When the (100) ordered W0.5Mo0.5 surface (Fd-3m, no. 227) (terminated by half a layer of WMo, with WMo beneath) is calculated with DFT-r2SCAN, the vacuum work function is 3.71 eV.
We ran DFT-r2SCAN on the (211) surface of YCu2O4 (I41/a) (ending in O over YO2, from the bulk band edges) and found that its CBM depth below vacuum is 4.88 eV.
We ran r2SCAN+rVV10 with HSE06 band edges on F substituting for Te (F(Te)) in Cd4Te2SeS (I-42m, no. 121) and found that its trap level Et − Ev (+1/-1) is 1.10 eV and its trap depth Ec − Et (+1/-1) is 0.28 eV.
We ran r2SCAN with HSE06 band edges on Co substituting for Mg (Co(Mg)) in Mg3Nb2O8 (magnesium niobium oxide) (Cmce, no. 64) (8e Wyckoff site, (x, y, z) = (0.25, 0.13, 0.25)) and found that its photoluminescence linewidth at 300 K for recombination of a valence-band hole with the defect in charge state -1 is 0.50 eV.
We ran DFT-r2SCAN on a N–vacancy defect pair (N(P)–v(P)) in zincblende gallium phosphide (remark: N_P–v_P(-3) can rearrange into a lower defect; N_P–v_P can rearrange into a lower defect) and found that its trap level Et − Ev (-1/-3) is 1.65 eV.
When Si substituting for vanadium (Si(V)) in AlVO4 (aluminum vanadate) (C2/m, no. 12) is calculated with r2SCAN with HSE06 band edges (remark: further charges may be stable), the zero-phonon line (ZPL) for electron capture at q = 0 is 2.31 eV, the lattice reorganization energy λ (e⁻ capture, initial q = 0) is 1.15 eV, the ⟨ħω⟩ (e⁻ capture, initial q = 0) is 62 meV, the S (Huang–Rhys, lower bound) for e⁻ capture at q = 0 is 18.7, the classical activation energy for non-radiative electron capture by a centre of charge 0 is 0.29 eV and the peak emission energy Eem for electron capture at charge 0 (if radiative) is 1.15 eV.
When HgMn3Cl8 (mercury manganese chloride) (R-3m, no. 166) is calculated with r2SCAN+U+rVV10, the exfoliation energy is 12.4 meV/Å^2, the exfoliation energy per atom is 50 meV atom⁻¹ and the ionization potential of the 2D sheet is 7.41 eV.
When La on Ca's site next to Y on Ca's site in CaF2 (Fm-3m) is calculated with PBE0 (remark: the host may rearrange around La_Ca–Y_Ca(0); the host may rearrange around La_Ca–Y_Ca(-1)), the trap level Et − Ev (0/-1) is 8.98 eV.
When Pd2Se3 (Cmcm) is calculated with r2SCAN+rVV10, the layer thickness d (between outermost atomic centres) is 3.83 angstrom, the bulk interlayer spacing is 6.38 angstrom and the minimum interlayer atom–atom distance is 3.61 angstrom.
We ran DFT-HSE06 on Si on Hf's site next to interstitial H in HfSiO4 (I41/amd) and found that its defect magnetic moment μ in the q = +2 state is 1 μ_B, its defect magnetic moment μ in the q = +1 state is 0 μ_B and its defect magnetic moment μ in the q = -1 state is 0 μ_B.
We ran DFT-r2SCAN on the (100) Li2EuGeS4 surface (I-42m, no. 121) (terminated by 2 S, with Li2EuGe beneath, from the bulk band edges) and found that its ionization potential is 4.69 eV.
We ran DFT-r2SCAN on the (100) facet of Ag3PS4 (silver thiophosphate) (Pmn21, no. 31) (AgS-terminated, with AgPS2 beneath) and found that its azimuthally averaged tensile surface stress is 0.1 N/m.
When C on Si's site next to Mg on Si's site in β-Si3N4 (P63/m) is calculated with DFT-r2SCAN, the trap level Et − Ev (0/-1) is 1.12 eV and the trap level Et − Ev (-1/-2) is 1.66 eV.
When an Al–Mg defect pair (Al(Zn)–Mg(Zn)) in wurtzite zinc oxide is calculated with DFT-HSE06, the pairing energy (EF at the VBM, isolated defects minus complex) is 0.00 eV, the pairing energy (EF at midgap, isolated defects minus complex) is 0.00 eV, the pairing energy (EF at the CBM, isolated defects minus complex) is 0.00 eV and the pairing energy (neutral defects, isolated defects minus complex) is 0.00 eV.
We ran r2SCAN with HSE06 band edges on N substituting for S (N(S)) in sulvanite-type copper tantalum sulfide (P-43m, no. 215) (under the most favorable growth conditions for the defect) (remark: further charges may be stable) and found that its defect formation energy at the valence band maximum (q = -1) is 3.71 eV.
When the (31-2) surface of Bi2MnS4 (C2/m) (ending in S over Bi, S and BiS2) is calculated with DFT-r2SCAN, the E_surf is 0.33 J/m².